Pt1 Si2 Zr2 (space group #71) was studied in vdW-DF2, where its density of electronic states g(E) within roughly 0.4 eV on either side of the Fermi level equals 0.570 states/eV per atom.
Ag substituting for Mo (Ag$_{Mo}$) in Al5 Mo1 (space group #182) (substitution level 1/6) was studied in LDA, where its density of electronic states g(E) within roughly 0.4 eV on either side of the Fermi level equals 0.281 states/eV per atom.
A neutral Mg-on-Al antisite defect (Mg$_{Al}$) in Al2 Ga2 Mg1 (space group #139) (calculated in a cell of 45 atoms) was studied in AM05 (remark: doubtful), where its density of electronic states g(E) within roughly 0.4 eV on either side of the Fermi level equals 0.287 states/eV per atom.
Hf substituting for Sc (Hf$_{Sc}$) (14-fold site) in Pd2 Pt1 Sc4 Zn1 (space group #166) (substitution level 1/16) was studied in r2SCAN+SOC, where its density of electronic states g(E) within roughly 0.4 eV on either side of the Fermi level equals 0.664 states/eV per atom.